Computed values

compound & space group & method & result & experiment \\
\hline
NdYBI2Br6 & C2 & r²SCAN & density 3.50 g/cm³; energy above competing phases 45 meV/atom & - \\
BaCeO3 (barium cerium oxide) & Imma & r²SCAN & density 6.30 g/cm³; energy above competing phases -38 meV/atom; cohesive energy 6.33 eV/atom & BaCeO3 (perovskite type, Pnma): density 6.355 g/cm³ (X-ray cell volume) \\